Computed values

[TASK] interstitial H atom near the interface of Al2SiO5 with GaN(0001), depth 2.3 Å in amorphous Al2SiO5 from interface 2 (N-polar (000-1) GaN/a-Al2SiO5), q = +1: bonded to 2 O, q = -1: bonded to 1 Al (remark: one site in one model; one charge is only metastable; the H stays a proton, with its electrons on the stack's own atoms; the same calculation in HSE06 missed its lab check): transition level above valence band of GaN (+1/0) = 3.80 eV